Calculations on the etch step (*O)3SiF + PF5(g) → (*O)2SiF2 + *OPF4 (PF5 breaking the Si-O back bond) on SiO<sub>2</sub> (amorphous, OH surface density 4.1/nm²) (reacting Si: initial d(Si-F) = 1.58 Å, d(Si-O) = 1.60, 1.61, 1.63 Å, 1.60 Å bond broken, 1.45 nm² supercell) with transition-state theory on HSE06-D3(BJ)//r2SCAN+rVV10 (remark: r2SCAN+rVV10 missed its lab check on barriers; one patch of a glass that a learned potential made; one site of one small amorphous model; the reference surface relaxed to a lower form; the surface is metastable, as it has a lower form) yield a base-10 logarithm of the reaction rate in s⁻¹ per unoccupied site, starting from the gaseous reactant at 1 Torr and 25 °C of -17.1, a base-10 logarithm of the reaction rate in s⁻¹ per unoccupied site, starting from the gaseous reactant at 1 Torr and 250 °C of -9.9, a base-10 logarithm of the reaction rate in s⁻¹ per unoccupied site, starting from the gaseous reactant at 1 Torr and 600 °C of -5.9, a log₁₀[k(25 °C)/s⁻¹] for reaction from the adsorbed complex of -12.8, a log₁₀[k(250 °C)/s⁻¹] for reaction from the adsorbed complex of -2.9 and a log₁₀[k(600 °C)/s⁻¹] for reaction from the adsorbed complex of 2.4.

With transition-state theory on RPBE//r2SCAN+rVV10, we obtain for the etch step CH3Cl(g) → CH3 (on 1 Ti) + Cl (on 1 Ti) (CH3Cl breaking its C-Cl bond) on bare TiN(100) (1.16 nm² cell) (remark: not checked against measurements; its electronic state is in doubt) a log10 of the rate per vacant site in s⁻¹ for barrier crossing from the gas phase, 1 Torr and 25 °C of -6.8, a log10 of the rate per vacant site in s⁻¹ for barrier crossing from the gas phase, 1 Torr and 250 °C of -2.6 and a log10 of the rate per vacant site in s⁻¹ for barrier crossing from the gas phase, 1 Torr and 600 °C of -0.1.

Calculations on the reaction O-GaMe2* + H2O → O-GaMe(OH)* + CH4 (co-reactant's ligand exchange; following O-H* + GaMe3 → O-GaMe2* + CH4; the grafted Ga is bonded to one O and one OH of the surface) on hydroxylated α-Al<sub>2</sub>O<sub>3</sub>(0001) (15.3 bridging OH nm⁻²) (1.37 nm² surface cell) with transition-state theory on HSE06-D3(BJ)//r2SCAN+rVV10 (remark: r2SCAN+rVV10 missed its lab check on barriers) yield a base-10 logarithm of the forward reaction rate (s⁻¹ per vacant site) for the gaseous reactant at 1 Torr and 100 °C of -4.4, a base-10 logarithm of the forward reaction rate (s⁻¹ per vacant site) for the gaseous reactant at 1 Torr and 200 °C of -3.0, a base-10 logarithm of the forward reaction rate (s⁻¹ per vacant site) for the gaseous reactant at 1 Torr and 300 °C of -2.1, a base-10 logarithm of the forward reaction rate (s⁻¹ per vacant site) for the gaseous reactant at 1 Torr and 400 °C of -1.4, a log10(k<sub>f</sub>/s⁻¹) at 100 °C starting from the adsorbed pre-reaction complex of -1.4 and a log10(k<sub>f</sub>/s⁻¹) at 200 °C starting from the adsorbed pre-reaction complex of 1.7.

Calculations on the ligand transfer F* + SiHCl(CH3)2 → H* + SiFCl(CH3)2, which hands H to a top Zr atom (originally bonded to 6 F) on beta-ZrF<sub>4</sub> (100) (surface unit cell of 1.54 nm²) with transition-state theory on HSE06-D3(BJ)//r2SCAN+rVV10 (remark: r2SCAN+rVV10 missed its lab check on barriers; a lower path may exist; the products lie above the transition state) yield a log10 of the rate per vacant site in s⁻¹ for barrier crossing from the gas phase, 1 Torr and 150 °C of -3.9, a log10 of the rate per vacant site in s⁻¹ for barrier crossing from the gas phase, 1 Torr and 250 °C of -3.3, a log10 of the rate per vacant site in s⁻¹ for barrier crossing from the gas phase, 1 Torr and 350 °C of -2.8, a log10 of the rate coefficient in s⁻¹ for crossing the activation barrier from the adsorbed state, 150 °C of 0.8, a log10 of the rate coefficient in s⁻¹ for crossing the activation barrier from the adsorbed state, 250 °C of 2.9 and a log10 of the rate coefficient in s⁻¹ for crossing the activation barrier from the adsorbed state, 350 °C of 4.3.